Simulation summary

LDA predicts that wurtzite Al₀.₆₇Sc₀.₃₃N co-doped with Mg on 2.08% of cation sites and O on 2.08% of anion sites (fully relaxed, single Al₃₁Sc₁₆MgN₄₇O SQS) has a vL along c at constant D of 8.47 km s⁻¹. r²SCAN predicts that wurtzite-type AlN with gadolinium substituted on 8.33% of the cation sites (fully relaxed, single Al₄₄Gd₄N₄₈ SQS) has a vL along c at constant D of 9.59 km s⁻¹. r²SCAN gives wurtzite AlN alloyed with Mg and W at 12.5% and 4.17% of the cation sites, respectively (fully relaxed, single Al₄₀Mg₆W₂N₄₈ SQS) a vL along c at constant D of 9.50 km s⁻¹. LDA gives wurtzite AlN alloyed with Sr and Zr at 4.17% and 4.17% of the cation sites, respectively (fully relaxed, single Al₄₄Sr₂Zr₂N₄₈ SQS) a vL along c at constant D of 9.88 km s⁻¹. PBEsol gives wurtzite AlN alloyed with Mg and Si at 8.33% and 8.33% of the cation sites, respectively ((0001) thin film under +2% biaxial strain, one quasirandom Al₄₀Mg₄Si₄N₄₈ supercell) (remark: not checked against measurements) a vL along c at constant D of 10.10 km s⁻¹. r²SCAN predicts that wurtzite ZnO with Hf on 4.17% of the cation sites and compensating vacancies on 4.17% of the cation sites (stress-free, one quasi-random Zn44Hf2O48 cell) (remark: not checked against measurements) has a vL along c at constant D of 5.38 km s⁻¹. r²SCAN predicts that wurtzite AlN with Ca on 25% of the cation sites and Zr on 25% of the cation sites (stress-free, one quasi-random Al24Ca12Zr12N48 cell) has a vL along c at constant D of 7.19 km s⁻¹. PBEsol predicts that wurtzite-type AlN with scandium substituted on 25% of the cation sites ((0001) thin film under +3% biaxial strain, one quasirandom Al₃₆Sc₁₂N₄₈ supercell) (remark: not checked against measurements) has a vL along c at constant D of 8.44 km s⁻¹. r²SCAN predicts that wurtzite ZnO alloyed with Na and Ga at 8.33% and 8.33% of the cation sites, respectively (fully relaxed, single Zn₄₀Na₄Ga₄O₄₈ SQS) (remark: not checked against measurements) has a vL along c at constant D of 6.15 km s⁻¹. PBEsol predicts that wurtzite AlN alloyed with Ca and Zr at 16.7% and 16.7% of the cation sites, respectively ((0001) thin film under -1% biaxial strain, one quasirandom Al₃₂Ca₈Zr₈N₄₈ supercell) (remark: not checked against measurements) has a vL along c at constant D of 8.12 km s⁻¹. r²SCAN predicts that wurtzite-type GaN with indium substituted on 33.3% of the cation sites ((0001) thin film under +3% biaxial strain, one quasirandom Ga₃₂In₁₆N₄₈ supercell) (remark: not checked against measurements) has a vL along c at constant D of 6.77 km s⁻¹. r2SCAN+rVV10 gives wurtzite AlN with Mg on 12.5% of the cation sites and Mo on 4.17% of the cation sites (stress-free, one quasi-random Al40Mg6Mo2N48 cell) a vL along c at constant D of 9.89 km s⁻¹.